Computed values

At the RPBE level, O diffusion along the coincidence interface of Ru(0001) with TiN(001) (matched at 16:11 surface cells, rotated by 4.3°, TiN strained by 3.1% and -0.2%) (remark: the same calculation in r2SCAN missed its lab check; an idealized interface) shows a relative energy of substitutional O, referenced to the most stable O state there of 0.00 eV and an excess energy of O on an interstitial site over the most favorable O configuration there of 0.26 eV.

At the GGA-PBEsol level, O diffusion along the coincidence interface of Cu(111) with C-terminated 3C-SiC(-1-1-1) (matched at 13:9 surface cells, rotated by 13.9°, SiC strained by -1.4% and -1.4%) (remark: the same calculation in r2SCAN missed its lab check; an idealized interface) shows a relative energy of substitutional O, referenced to the most stable O state there of 0.00 eV and an excess energy of O on an interstitial site over the most favorable O configuration there of 0.32 eV.

According to RPBE, O diffusion along the Σ11 (113)[1-10] symmetric tilt grain boundary in bcc Mo (remark: the same calculation in r2SCAN missed its lab check) has a relative energy of substitutional O, referenced to the most stable O state there of 0.59 eV and an excess energy of O on an interstitial site over the most favorable O configuration there of 0.00 eV.

At the RPBE+D4 level, O diffusion along the coherent interface of Cu(111) with two sheets of h-BN (1:1 coincidence cell, rotation angle 0°, BN strained by 0.7% and 0.7%) (remark: the same calculation in r2SCAN missed its lab check; an idealized interface) shows a relative energy of substitutional O, referenced to the most stable O state there of 1.29 eV and an excess energy of O on an interstitial site over the most favorable O configuration there of 0.00 eV.

According to GGA-PBEsol, O diffusion along the coincidence interface of Ir(111) with O-terminated α-quartz SiO2(0001) (13:4 coincidence cell, rotation angle 13.9°, SiO₂ strained by -0.4% and -0.4%) (remark: the same calculation in r2SCAN missed its lab check; an idealized interface) has a relative energy of substitutional O, referenced to the most stable O state there of 0.06 eV.

At the RPBE level, O diffusion along the coincidence interface of Cu(111) with N-terminated wurtzite AlN(000-1) (13:9 coincidence cell, rotation angle 13.9°, AlN strained by -2.2% and -2.2%) (remark: the same calculation in r2SCAN missed its lab check; an idealized interface; the cell's two interfaces act on each other across the thin layer) shows a relative energy of substitutional O, referenced to the most stable O state there of 0.00 eV.